Formula	Symmetry	Theory	Result
Na2MgSiO4	Pna21	r2SCAN meta-GGA	mean Bader charge on sodium atoms 0.87 e; mean Bader charge on magnesium atoms 1.74 e; mean Bader charge on silicon atoms 3.30 e; mean Bader charge on oxygen atoms -1.70 e
C3H5N5	P21/c	r2SCAN+rVV10	mean Bader charge on carbon atoms 1.53 e; mean Bader charge on hydrogen atoms 0.41 e; mean Bader charge on nitrogen atoms -1.32 e